Calculations on In2Al2PAs3 [P3m1] with vdW-DF-C09 yield a ΔHf of -0.32 eV per atom.
With DFT-HSE06, we obtain for Ba3ZrTi2O9 [Amm2] (at 3 GPa) a computed energy band gap of 3.55 eV.
With MACE-MPA-0 (machine-learned potential), we obtain for Cu4Hg2SnGeSe8 [Amm2] (+1.5% shear strain between [010] and [100]) a strain energy of 0.162 meV per atom and a τ of 0.140 GPa.
With DFT-PBEsol, we obtain for WCrO6 [P4/nmm] (at 5 GPa) (remark: doubtful: the cell isn't fully relaxed) an average volume per atom of 12.8 Å3/atom.